Calculated properties

formula, symmetry, system, theory, remark, result
β-Ti3Au, Pm-3n, "Cr substituting for Au, 1 in 8", SevenNet-l3i5 (machine-learned potential), -, ΔE_sub 1.43 eV
ordered InAs0.75Sb0.25, "P1, no. 1", "O_i^{0}, 32-atom cell, from the pure elements", MS0, doubtful: it includes the strain energy of another functional's geometry, E_form -1.02 eV